{"formula": "O₈Ti₃Zr", "sg": "Cm, no. 8", "case": "at 10 GPa", "xc": "DFT-r2SCAN", "remark": "doubtful", "CBM effective mass [m0]": 2.06}